Calculated properties

Q: What does DFT-r2SCAN give for Ti₁₂CuIn₃ (P4/mmm)?
A: The mean Bader charge (Ti) is 0.57 e, the mean Bader charge (Cu) is -1.83 e and the mean Bader charge (In) is -1.68 e.

Task: estimate the DFT-r2SCAN result for La₃Pd₂Al₇ (R3̄m).
Answer: mean Bader charge (La) 1.21 e, mean Bader charge (Pd) -2.17 e and mean Bader charge (Al) 0.10 e

Q: What does DFT-r2SCAN give for ScRh₂B₂ (I4/mmm)?
A: The mean Bader charge (Sc) is 1.69 e, the mean Bader charge (Rh) is -0.61 e and the mean Bader charge (B) is -0.24 e.

Task: estimate the r2SCAN+rVV10 result for K₂SrSnTe₄ (I4̄2m).
Answer: mean Bader charge (K) 0.79 e, mean Bader charge (Sr) 1.49 e, mean Bader charge (Sn) 0.76 e and mean Bader charge (Te) -0.96 e

Q: What does DFT-r2SCAN give for NaScIn₂F₆ (R3m)?
A: The mean Bader charge (Na) is 0.91 e, the mean Bader charge (Sc) is 2.23 e, the mean Bader charge (In) is 0.92 e and the mean Bader charge (F) is -0.83 e.

Q: What does DFT-r2SCAN give for HfIr₆Ga₅ (Immm)?
A: The mean Bader charge (Hf) is 1.85 e, the mean Bader charge (Ir) is -0.98 e and the mean Bader charge (Ga) is 0.80 e.

Q: What does DFT-r2SCAN give for HfTi₂As₂ (P4/mbm)?
A: The mean Bader charge (Hf) is 0.88 e, the mean Bader charge (Ti) is 1.18 e and the mean Bader charge (As) is -1.62 e.

Q: What does DFT-r2SCAN give for CoRh₂Se₂ (Ibam)?
A: The mean Bader charge (Co) is 0.33 e, the mean Bader charge (Rh) is 0.09 e and the mean Bader charge (Se) is -0.25 e.

Task: estimate the DFT-r2SCAN result for Ca3Ir3Si8 (F-43m).
Answer: mean Bader charge (Ca) 1.32 e, mean Bader charge (Ir) -1.71 e and mean Bader charge (Si) 0.17 e

Q: What does r2SCAN+rVV10 give for Cs4CaSn3Se9 (R3)?
A: The mean Bader charge (Cs) is 0.80 e, the mean Bader charge (Ca) is 1.52 e, the mean Bader charge (Sn) is 1.25 e and the mean Bader charge (Se) is -0.94 e.

Q: What does DFT-r2SCAN give for Sc₃Se₂ (R3̄m)?
A: The mean Bader charge (Sc) is 1.03 e and the mean Bader charge (Se) is -1.55 e.

Q: What does r2SCAN+U give for GdFeO₃ (Pnma)?
A: The mean Bader charge (Gd) is 2.16 e, the mean Bader charge (Fe) is 1.89 e and the mean Bader charge (O) is -1.35 e.